DFT results

formula	system	method	remark	number of delocalized host-band carriers per dopant atom
HfS2 (P-3m1) with P on 1.04% of the S sites (3.1×10²⁰ cm⁻³)	bulk layered crystal, periodic array of neutral dopants, at the undoped r2SCAN+rVV10 lattice, no spin-orbit coupling	r²SCAN on r²SCAN+rVV10 geometries	not checked against measurements; one dopant per cell can't show mixed charge states	0.00